DFT results

At the MACE-MPA-0 (machine-learned potential) level, Ti5Co6Ni (Immm) (remark: without LO-TO splitting) shows a maximum zone-center phonon frequency (no LO-TO splitting) of 295 cm⁻¹.
According to MACE-MPA-0 (machine-learned potential), Ti5Ga2C3 (R-3m) has a ΔHf of -0.84 eV per atom.